First-principles data

[r2SCAN on HSE06 geometries] wurtzite AlN [P63mc], Tc on Al's site, charge -2, spin 2, about Cs symmetry, nucleus: Al with 4 N at 1.81 to 1.92 Å, 3.27 Å from the atom with the most spin, mean of 2 alike (remark: the isotropic part lacks core polarization): isotropic hyperfine parameter a for ²⁷Al = 3.49 MHz, axial part b of the aluminum-27 hyperfine interaction (A∥ = A_iso + 2b) = -0.39 MHz